First-principles data

## GaAlB3N5 [R3m], +1.5% biaxial strain in the (0001) plane, other dimensions held
MS0 results
energy relative to the unstrained cell: 5.841 meV/atom
mean in-plane stress, positive in tension: 9.091 GPa

## RbK3Na2As2 [P3m1], -1% uniaxial strain along [11-20]
PET-OMat-S (machine-learned potential) results
energy relative to the unstrained cell: 0.260 meV/atom
uniaxial stress, positive in tension: -0.250 GPa

## In$_{6}$O$_{12}$W [R$\bar{3}$], uniaxial [0001] strain of -1.2%
SevenNet-0 (machine-learned potential) results
energy relative to the unstrained cell: 0.941 meV/atom
uniaxial stress, positive in tension: -1.963 GPa

## ordered In$_{0.6}$Al$_{0.4}$As [R3m], uniaxial [0001] strain of +1.5%
PBEsol results
energy relative to the unstrained cell: 1.851 meV/atom
uniaxial stress, positive in tension: 1.528 GPa

## BNaO$_{2}$ [Cmc2$_{1}$], uniaxial [010] strain of -1.5%
r2SCAN results
energy relative to the unstrained cell: 0.493 meV/atom
uniaxial stress, positive in tension: -0.783 GPa

## Sr2ZnO3 [Pnma], +1% biaxial strain in the (100) plane
rigid-ion Morse (force field) results
energy relative to the unstrained cell: 1.182 meV/atom
mean in-plane stress, positive in tension: 1.269 GPa

## ordered Mg$_{0.5}$Cd$_{0.25}$Hg$_{0.25}$Te [P3m1], (0001) plane strained biaxially by +1%
SevenNet-l3i5+D3(BJ) (machine-learned potential) results
energy relative to the unstrained cell: 1.187 meV/atom
mean in-plane stress, positive in tension: 0.555 GPa

## ordered In$_{0.6}$Al$_{0.4}$P [I$\bar{4}$m2], (001) plane strained biaxially by +1%
r2SCAN results
energy relative to the unstrained cell: 1.578 meV/atom
mean in-plane stress, positive in tension: 1.063 GPa

## Ba$_{2}$BiNbO$_{6}$ [C2/m], uniaxial [001] strain of +1.6%
MACE-MPA-0+D3(BJ) (machine-learned potential) results
energy relative to the unstrained cell: 1.906 meV/atom
uniaxial stress, positive in tension: 2.393 GPa

## AlB$_{2}$P$_{3}$ [P3m1], uniaxial [0001] strain of -1.5%
PBEsol results
energy relative to the unstrained cell: 3.132 meV/atom
uniaxial stress, positive in tension: -4.699 GPa

## ordered TiPtNiIn$_{0.5}$Al$_{0.5}$ [P$\bar{4}$m2], uniaxially strained by +1% along [001], zero transverse strain
SevenNet-0 (machine-learned potential) results
energy relative to the unstrained cell: 0.849 meV/atom
uniaxial stress, positive in tension: 1.801 GPa

## Cd2HgSeTe2 [Cm], +2.25% shear strain between [001] and [010]
PBEsol results
energy relative to the unstrained cell: 0.972 meV/atom
shear stress: 0.445 GPa